First-principles data

- amorphous InGaZnO$_{4}$, O atom (neighbours Ga at 1.89 Å (which has 4 O), Ga at 1.92 Å (4 O), In at 2.20 Å (5 O), Zn at 2.20 Å (5 O); 2.54 Å from the defect) at an O vacancy (charge +2; the missing O was bonded to 3 In and 1 Ga; nearest metals Ga at 2.2 Å, In at 2.2 Å, In at 2.3 Å, In at 2.6 Å and Ga at 3.4 Å): LAK with a full core hole on r²SCAN geometries (remark: such values missed their lab check; a learned potential made the glass) O K-edge absorption onset shift relative to the same atom without the defect -0.03 eV, change in oxygen K-edge X-ray absorption centroid energy from that of the same atom without the defect -0.16 eV